Calculated properties

[r2SCAN] rhombohedral Ba6AuIn (R-3): In spin moment magnitude (with SOC) = 0.34 μ_B
[r2SCAN] triclinic K2CeCuF8 (P-1): effective density of states in the valence band at room temperature = 7.4e+20 cm⁻³, energy separation to the next valence band of the same spin = 0.22 eV, absolute energy difference between the majority- and minority-spin VBMs = 0.04 eV
[r2SCAN] trigonal RuIrPd (P3m1): D(E_F) with spin-orbit interaction = 1.05 per eV per atom
[r2SCAN] hexagonal Mg3In5Ga3 (P-62m): formation enthalpy = -0.01 eV atom⁻¹
[r2SCAN] Sc5Ir4Au (P4/mmm): ε′(633 nm) = -8.6, imaginary relative permittivity (2nk) at 633 nm = 11
[r2SCAN] CaBe2Ge2-type CeIr2Si2: Ce spin moment magnitude (with SOC) = 0.59 μ_B
[r²SCAN+rVV10] orthorhombic PTeCl9 (Ima2): V_zz at the P nucleus = 0.49 ×10²¹ V/m², η of the EFG at P = 0.72
[r²SCAN shifted to the HSE06 gap] orthorhombic Ba5GaRh2O11 (Pnma): RI at 589 nm (along a) = 0.81, n_b(589 nm) = 2.03, index of refraction for c-polarized light (589 nm) = 1.76